Computed values

MoW2S4Se2, isolated sheet; HSE06 (remark: doubtful); electron affinity: 3.91 eV